- Zn cluster of 5 atoms on the Si(111) surface, each top Si site bearing a single CH3, lowest-energy structure found, unreacted with the surface: rev-vdW-DF2 (remark: the same calculation in r2SCAN+rVV10 missed its lab check) cluster binding energy per atom vs. separated adatoms on the surface (positive = bound) 0.15 eV, adatom detachment energy (one atom, final state an isolated adatom) 0.15 eV, energy per atom relative to the bulk metal 0.86 eV, E_bind per atom, free-atom reference (positive = stable) 0.24 eV, energy required to break up into separate 3- and 2-atom clusters on the surface 0.49 eV
- a 6-atom Pd cluster on bare β-Si3N4(0001), lowest form found, unreacted with the surface: rev-vdW-DF2 (remark: the same calculation in r2SCAN+rVV10 missed its lab check; a larger cell may hold a lower, longer shape; the surface is metastable, as it has a lower form; the flat form isn't level) cluster binding energy per atom vs. separated adatoms on the surface (positive = bound) -0.10 eV, adatom detachment energy (one atom, final state an isolated adatom) -0.10 eV, energy per atom relative to the bulk metal 0.08 eV, E_bind per atom, free-atom reference (positive = stable) 3.95 eV, energy required to break up into separate 4- and 2-atom clusters on the surface -0.30 eV, energy required to break up into separate 3- and 3-atom clusters on the surface -0.77 eV